Computed values

ordinary Hf–O bond in the vicinity of the interface of amorphous HfO2 on amorphous InGa3Zn2O8, 3.0 Å into the amorphous HfO2 from interface 1, total charge 0, reaction: among the atoms of Hf-O + HF, a step that breaks O-Hf, O-H, O-Hf, O-Hf, Hf-O, Hf-O and Hf-F and forms Zn-O, O-Hf, O-Hf, O-Hf, O-Hf, O-Hf, O-H, Hf-F, Hf-O, Hf-F and Hf-O / HISS (remark: one path at one site in one model; may include a change elsewhere in the stack; not checked against measurements) / energy of the initial state relative to the neutral site alone and HF in the gas: -0.73 eV / energy of the final state relative to the neutral site alone and HF in the gas: -0.68 eV
Cl diffusion along the symmetrical [1-10] tilt boundary (Σ = 3, (111) boundary plane) in body-centred cubic Mo / PBEsol (remark: the same calculation in r2SCAN missed its lab check) / activation energy including any defect formation (along [1-10]): 1.66 eV / activation energy including any defect formation (along [11-2]): 1.68 eV / activation energy in the easiest direction minus the bulk's: -1.50 eV / activation energy in the easiest direction minus the bulk's, plus the segregation energy: -3.22 eV
BuSH adsorbed on bare θ-TaN(0001), ending in Ta, undissociated, 1.12 molecules/nm² / vdW-DF2 (remark: the surface is metastable, as it has a lower form; at best metastable, as a reacted form is lower in r2SCAN+rVV10) / shortest bond from adsorbate S to surface Ta: 2.54 Å
amorphous multicomponent oxide with In, Ga and Zn cations in a mole ratio of 1:2:1, Ga atom (bonded to 4 O at 1.79 to 1.90 Å) (the lower in coupling of 2 such), melt-quench model no. 1, without defects / r2SCAN (remark: such values missed their lab check; a learned potential made the glass; the sign means little, as η is near 1) / quadrupole coupling C_Q of ⁷¹Ga: 17.8 MHz / field-gradient asymmetry η: 0.94
amorphous In-Ga-Zn oxide (In:Ga:Zn = 2:1:2), O atom (bonded to 1 Ga and 3 Zn; 3.50 Å from the defect) at interstitial H (charge -1; as H on metal; nearest metals Zn at 1.6 Å, Zn at 1.7 Å, Ga at 2.8 Å, Zn at 3.3 Å and Ga at 3.3 Å) / r2SCAN (remark: such values missed their lab check; a learned potential made the glass; usually not the lowest form at this charge) / quadrupole coupling C_Q of ¹⁷O: 4.00 MHz / field-gradient asymmetry η: 0.36
reaction Ru(dmbd)(CO)3* → Ru(CO)3* + dmbd* on Ru(10-11), dmbd: 2,3-dimethylbutadiene / RPBE//rev-vdW-DF2 (remark: it probably has a faster way to split; only an estimate, as no saddle converged) / activation barrier from the adsorbed reactant: 0.56 eV / energy of the transition state relative to the gas-phase reactant: -0.93 eV
NiSi2 (nickel disilicide) (#225), B substituting for Si / RPBE (remark: not checked against measurements) / isotropic principal value of the elastic dipole (positive if it expands the crystal): -7.6 eV
the gas-phase dissociative electron attachment e⁻ + ZnCl(OPh) → Zn(OPh) + Cl⁻ / ωB97M-V//ωB97X-D3(BJ) (remark: not checked against measurements) / thermochemical threshold energy at 0 K: 0.88 eV
the aqueous equilibrium [Hf(OH)2(H2O)6]²⁺ + HSO4⁻ + H⁺ ⇌ [Hf(SO4)(H2O)7]²⁺ + H2O, ligand, in any protonation state: sulfate / r2SCAN-D4/SMD//B3LYP-D4 with no outer waters and a literature proton hydration energy (remark: not checked against measurements, and ωB97M-V/SMD's mean absolute error on binding constants is 8.1 log units) / log10 of the equilibrium constant at 25 °C: 4.1
bixbyite indium oxide, Ir substituting for In, ground-state configuration in each charge state / r2SCAN (remark: not checked against measurements) / transition level above valence band (+2/+1): 0.67 eV / pressure coefficient of the transition level's height above the valence band (+2/+1): -13 meV/GPa / pressure coefficient of the transition level's depth below the conduction band (+2/+1): 47 meV/GPa
gaseous iPrNH2, name: isopropylamine / ωB97X-D3(BJ) / Hirshfeld charge on each CH3 group: 0.01 e / Hirshfeld charge on the CH group: 0.02 e / Hirshfeld charge on the NH2 group: -0.04 e
Rh_2 on clean α-MoO3(010), unreacted with the surface / PBEsol (remark: the same calculation in r2SCAN+rVV10 missed its lab check; an atom lies within the surface) / energy of the heaped or upright form less the flat-lying form: 0.12 eV
BAs (boron arsenide) (#216), γ-line for a rigid shift of 1/6[11-2] on the (111) plane, glide-set plane neighbouring an intrinsic fault, as for twin growth / LDA on r2SCAN geometries (remark: not checked against measurements) / unstable stacking fault energy (relaxed only along the normal, relative to the perfect crystal): 2466 mJ/m² / fault energy after the whole slip (relaxed only along the normal, relative to the perfect crystal): 4.6 mJ/m²
self-standing TiO2(100) film of 6 cationic layers derived from the bulk brookite structure, indexed with a = 9.2 Å, b = 5.4 Å, c = 5.1 Å, no adsorbates / one-shot HSE06 on r2SCAN+rVV10 orbitals and geometries (remark: not checked against measurements) / surface energy (mean of both faces): 1.0 J/m2
amorphous Si3N4, surface groups: 4.3 NH2/nm² + 4.3 NH/nm², full inhibitor layer of octylphosphonic acid (bound by OctPO3H2 + NH2* → PC8H18O3* + NH3), A = 1.16 nm², θ = 4.3 molecules nm⁻² / ωB97M-V//r2SCAN+rVV10 (remark: r2SCAN+rVV10 missed its lab check on layers' densities and losses; one patch of a glass that a learned potential made; the slab has a lower form) / mean reaction energy per molecule: -1.81 eV / reaction energy of putting back the most weakly held molecule: -1.85 eV
aqueous Ge-Si scission with HF2⁻ as the etching species (Ge(SiH3)(OH)2-SiH3 cluster for SiGe), 1 further explicit water, etchant at 1 mol/L, associative path / DLPNO-CCSD(T)/CBS//B3LYP-D4 plus ωB97M-V/SMD solvation (remark: this method missed its lab check; no saddle was found, so a constrained structure stands in for it; with so few waters the separated reactants lie too high, so the etchant seems too reactive) / Gibbs energy of the second transition state relative to the separated reactants (Ge-Si breaks, 25 °C): 139.7 kJ/mol
reaction Ti(N(CH3)2)2Cl2* + Al* → Ti(N(CH3)2)2Cl* + AlCl* on Al-terminated Al3Ti(110) / RPBE//rev-vdW-DF2 (remark: a lower path, on which other bonds change too, may exist) / activation barrier from the separately adsorbed reactants: 1.00 eV
Si(100)-(2×1):Cl with one Cl per dimer atom, reaction GeH4 → GeH3* + H* (opening one of the surface's Si-Si bonds), 1.18 nm² supercell, gas pressure 10 Pa / transition-state theory on ωB97M-V//r2SCAN+rVV10 (remark: r2SCAN+rVV10 missed its lab check on sticking probabilities; an approximate top, which may be no true saddle) / log10 of the rate constant of the reaction from the adsorbed state in s⁻¹ (250 °C): -11.0
one Li atom on free-standing monolayer 1T-TiS2 with two S vacancies, one in each face and as close as they can be / HSE06+rVV10 on r2SCAN+rVV10 geometries (remark: the same calculation in r2SCAN+rVV10 missed its lab check; the empty opening is metastable) / binding energy (at its deepest site, against the free atom, positive if bound): 3.44 eV / energy relative to the free atom (at the transition state for passing through): -1.94 eV / energy relative to an adatom on the pristine sheet (at its deepest site): -0.16 eV / energy relative to an adatom on the pristine sheet (at the transition state for passing through): 1.34 eV
Hf0.5Zr0.5O2 in the polar orthorhombic Pca2_1 phase, (111) film, +2% biaxial strain, one Hf16Zr16O64 SQS / r2SCAN+rVV10 / mean Born effective charge of Hf: 5.25 e / mean Born effective charge of Zr: 5.33 e / mean Born effective charge of O: -2.64 e
Dy2O3 (Ia-3), Si on Dy's site, on the 24d site with 6 O neighbours at a mean 2.28 Å / DD-RSH-CAM (remark: this charge state isn't settled) / distance from the Si atom to its nearest neighbour, O (charge +1): 1.66 Å / displacement of the Si atom from the lattice site (charge +1): 0.35 Å / distance from the Si atom to its nearest neighbour, O (charge 0): 1.64 Å / displacement of the Si atom from the lattice site (charge 0): 0.37 Å / distance from the Si atom to its nearest neighbour, O (charge -2): 1.68 Å / displacement of the Si atom from the lattice site (charge -2): 1.06 Å
w-GaN:In with In at 25% of cation sites, zero external stress, random alloy modelled by one Ga36In12N48 SQS / HSE06 (remark: not checked against measurements) / static permittivity perpendicular to c (at fixed strain): 9.93 / static permittivity along c (at fixed strain): 11.08
Ti(OiPr)4 adsorbed on 4H-SiC(0001), with one H on each top Si atom, coverage 0.64 per nm², intact / r2SCAN+rVV10 / net Bader charge on the adsorbate: -0.03 e / vacuum level shift on adsorption: -0.42 eV
wurtzite AlN co-doped with Be (4.17% of cation sites) and Hf (4.17% of cation sites), zero external stress, random alloy modelled by one Al44Be2Hf2N48 SQS / r2SCAN+rVV10 (remark: not checked against measurements) / lattice constant a: 3.116 Å / lattice constant c: 4.967 Å
ZrO2 (polar orthorhombic Pca2₁) doped with La on 6.25% of the cation sublattice and charge-balanced by vacancies on 1.56% of O sites, (111) film, 0% biaxial strain, one Zr30La2O63 SQS / r2SCAN+rVV10 (remark: not checked against measurements) / mean static permittivity (at fixed strain): 26.2 / static permittivity normal to the film (at fixed strain): 26.5 / mean optical permittivity: 5.01 / static permittivity along the long axis a (at fixed strain): 22.4 / static permittivity along b (at fixed strain): 27.3 / static permittivity along the polar axis c (at fixed strain): 29.1
(001)-oriented polar orthorhombic HfO2 (space group Pca2_1) between short-circuited (110)-oriented molybdenum electrodes, 6 cation layers thick, bcc Mo strained to match the film, single domain with abrupt interfaces, polarization relative to cubic fluorite / PBEsol with a finer k-mesh on r2SCAN+rVV10 geometries (remark: the same calculation in r2SCAN+rVV10 missed its lab check; the film is so thin that its interfaces distort its middle; includes any change in the interface's bonding) / change in the electron barrier on polarization switching (pointing away from the electrode minus toward it): -0.20 eV
the aqueous oxidation of the Ge-H bond of Ge(GeH3)F2-H (a cluster model of germanium) by HO2⁻, 3 further explicit waters, etchant at 1 mol/L, an alternative to the lowest path found, multistep oxidation / PBE0-D3(BJ)/SMD//B3LYP-D4 (remark: this method missed its lab check; ωB97M-V's barriers for Ge and SiGe are far above those from measured etch rates) / Gibbs energy barrier at 25 °C (largest rise from the reactants or any minimum reached first): 106.5 kJ/mol
CoCl⁺ + OH + 2e⁻ channel in electron ionization of gas-phase CoCl(OH) / PBE0-D3(BJ)//ωB97X-D3(BJ) (remark: not checked against measurements) / thermochemical threshold energy at 0 K: 12.65 eV
thermal ALD of RuAl on Al-terminated RuAl(100) using RuF5 and then AlH(CH3)2, doses: 10 Pa for 2 s then 100 Pa for 10 s, with 5 s purges / a mean-field microkinetic model on rev-vdW-DF2 (worse than guessing on published processes) (remark: this model missed its lab check; saturation is unsure, as dense layers rebuild the surface; no growth of RuAl, with solid AlF3 favoured; that may be false, as this functional puts deposition too far uphill; the co-reactant alone keeps depositing its own metal; not yet steady; a gap in growth may be false, as a full layer can jam in the model) / net Al growth per cycle (300 °C): -0.023 atoms/nm² / net Ru growth per cycle (300 °C): 0.00 atoms/nm²
SiCl4 + AlH(CH3)2 → SiHCl3 + Al(CH3)2Cl (gas-phase ligand exchange) / CCSD(T)//ωB97X-D3(BJ) (remark: not checked against measurements) / transition-state enthalpy at 298 K (relative to the separated reactants, singlet path, step 1 of 2): 3.7 kJ/mol
gaseous RuO4, N2 bath gas at 100 Pa, reactant at 10 Pa / unimolecular rate theory on r2SCAN-D4//PBE0-D3(BJ) (remark: the same calculation in ωB97M-V missed its lab check on main-group rates; faster routes may be missing; the fastest channel needs a change of spin, so may be far slower) / log10 of an upper bound on the total one-step unimolecular decomposition rate in s⁻¹ (100 °C): -46.4 / log10 of an upper bound on the total one-step unimolecular decomposition rate in s⁻¹ (200 °C): -33.4 / log10 of an upper bound on the total one-step unimolecular decomposition rate in s⁻¹ (300 °C): -25.0 / log10 of an upper bound on the total one-step unimolecular decomposition rate in s⁻¹ (400 °C): -19.3
SiH2I2 + Al(CH3)3 → SiH2ICH3 + Al(CH3)2I (gas-phase ligand exchange) / CCSD(T)//ωB97X-D3(BJ) (remark: not checked against measurements; its basis overbinds saddles with such heavy atoms, so the barrier is probably too low) / activation enthalpy at 298 K (from separated reactants, singlet path): 71.2 kJ/mol